Calculated properties

Al2InSb3 (P3m1, trigonal), neutral Al-on-Sb antisite (AlSb) (site 2 of 6), 36-atom simulation cell
functional: DFT (PBEsol)
average outward movement of the atoms coordinating the defect site: -0.126 Å
maximum host-atom displacement: 0.199 Å

AlGa4InN6 (P3m1, trigonal), neutral Al-on-Ga antisite (AlGa) (site 1 of 4), 36-atom simulation cell
functional: DFT (PBEsol)
average outward movement of the atoms coordinating the defect site: -0.047 Å
maximum host-atom displacement: 0.051 Å

Ir3Te4Se4 (P-1, triclinic), neutral Ir-on-Te antisite (IrTe) (site 2 of 2), 33-atom simulation cell
functional: DFT (PBEsol)
average outward movement of the atoms coordinating the defect site: -0.123 Å
maximum host-atom displacement: 0.336 Å

InTi3N4 (Pm-3m, cubic), neutral missing N atom (VN) (next to 2 In and 4 Ti), 32-atom simulation cell
functional: DFT (PBEsol)
average outward movement of the atoms coordinating the defect site: -0.072 Å
maximum host-atom displacement: 0.454 Å

Au6Cs4S5 (P31m, trigonal), neutral missing Au atom (VAu), 30-atom simulation cell
functional: DFT (PBEsol)
average outward movement of the atoms coordinating the defect site: -0.070 Å
maximum host-atom displacement: 0.344 Å

Ga2TeSe (P-6m2, hexagonal), neutral missing Se atom (VSe), 32-atom simulation cell
functional: PBE+D3(BJ)
average outward movement of the atoms coordinating the defect site: -0.114 Å
maximum host-atom displacement: 0.439 Å

SrTiO3 (Amm2), neutral O vacancy (site 1 of 2), 40-atom cell
functional: DFT (PBEsol)
average outward movement of the atoms coordinating the defect site: 0.091 Å
maximum host-atom displacement: 0.275 Å

Al3AsP2 (P3m1, trigonal), neutral Al-on-P antisite (AlP) (site 2 of 2), 24-atom simulation cell
functional: r2SCAN meta-GGA
average outward movement of the atoms coordinating the defect site: 0.161 Å
maximum host-atom displacement: 0.220 Å